{"formula": "trigonal GeSi5", "sg": "P3m1", "xc": "DFT (PBE)", "cell parameter a [Å]": 3.898, "unit-cell edge length c [Å]": 9.546, "volumetric mass density [g/cm³]": 2.817, "mean nearest-neighbour (NN) spacing [Å]": 2.375}
{"formula": "trigonal tin titanium oxide (SnTiO4)", "sg": "P-3m1", "xc": "HSE03", "calculated energy band gap [eV]": 3.86}